{"formula": "GeZr4O10", "sg": "No. 139", "xc": "r2SCAN+rVV10", "computed direct band gap [eV]": 0.840}
{"formula": "Fe2NiAu3", "sg": "No. 227", "xc": "GGA-PBE", "atomic volume [Å^3/atom]": 14.9}
{"formula": "B2PN", "case": "sheet", "xc": "WC", "lowest zone-center optical phonon frequency (negative if imaginary) [cm-1]": 104.6}
{"formula": "Ca2TiMnO6", "sg": "P4/mmm", "case": "at 8 GPa", "xc": "DFT-LDA", "remark": "not the ground state", "atomic volume [Å^3/atom]": 10.1}
{"formula": "Zn2SeTe", "sg": "No. 1", "xc": "Stillinger-Weber (force field)", "ΔE vs. P3m1 order [meV atom⁻¹]": -5.167}
{"formula": "TaWSe4", "case": "ultrathin sheet", "xc": "r2SCAN meta-GGA", "density of states within about 0.2 eV of the Fermi energy [states/eV per atom]": 0.440}
{"formula": "Mn3P2O8", "sg": "No. 14", "xc": "PBE+U", "heat of formation [eV per atom]": -2.55, "measured": "Mn3P2O8 (phase not stated): formation enthalpy -736 kcal/mol, or -2.46 eV/atom (298 K)"}
{"formula": "Nb2MnSi6", "sg": "No. 21", "xc": "r2SCAN meta-GGA", "magnetic moment [Bohr magnetons per atom]": 0.12}
{"formula": "LaGe2NbO6", "sg": "No. 38", "xc": "GGA-PBE", "atomic volume [Å^3/atom]": 17.5}
{"formula": "Sc4In3N7", "sg": "Cm", "xc": "GGA-PBEsol", "unit-cell edge length a [Å]": 10.19, "unit-cell parameter b [Å]": 4.557, "c-axis lattice parameter [Å]": 7.195, "D_calc [g/cm^3]": 6.250, "mean nearest-neighbour (NN) spacing [Å]": 2.233, "lattice angle β of the conventional cell [deg]": 97.97}
{"formula": "Ni4B3", "sg": "C2/c", "case": "+2% biaxial strain in the (001) plane, other dimensions held", "xc": "DFT-LDA", "density of states within about 0.4 eV of the Fermi energy [states/eV per atom]": 0.432, "strain-induced change in total energy [meV atom⁻¹]": 12.49, "direction-averaged in-plane stress σip (positive for tension) [GPa]": 11.87}
{"formula": "PdNi3Ge2Si2", "sg": "No. 6", "xc": "GGA-PBEsol", "minimum distance from Si to its nearest neighbors [Å]": 2.233, "longest Si bond length in the first coordination shell [Å]": 2.729}
{"formula": "Al2AsSb", "sg": "R3m", "case": "+0.5% biaxial strain in the (0001) plane", "xc": "GGA-PBEsol", "unit-cell edge length a [Å]": 4.209, "c-axis lattice parameter [Å]": 20.52, "D_calc [g/cm^3]": 3.966, "mean nearest-neighbour (NN) spacing [Å]": 2.523, "minimum distance from Al to its nearest neighbors [Å]": 2.466, "longest Al bond length in the first coordination shell [Å]": 2.663}
{"formula": "cubic perovskite YAlO3", "xc": "DFT-LDA", "directionally averaged hole effective mass (harmonic mean) [m_e]": 0.727}
{"formula": "HfPtSe4", "sg": "No. 12", "case": "(100) in-plane biaxial strain of -1.5%", "xc": "rev-vdW-DF2", "density of states within about 0.2 eV of the Fermi energy [states/eV per atom]": 0.153, "strain-induced change in total energy [meV atom⁻¹]": 3.819, "direction-averaged in-plane stress σip (positive for tension) [GPa]": -1.675}
{"formula": "AlCl3", "sg": "No. 167", "xc": "PET-OMat-S+D3(BJ) (machine-learned potential)", "elastic stiffness coefficient c44 [GPa]": 42.56}